## N2 S1 Se1 Te1 Y4 (Cm, No. 8)
AK13 results
remark: doubtful
conduction-band effective mass: 1.22 m_e

## CoPt3 (Pm-3m), Al substituting for Co, 1 in 8
PBEsol+DMFT results
max. long-lived d moment (PM state): 1.675 μB
maximum instantaneous local moment of a d shell: 1.928 μB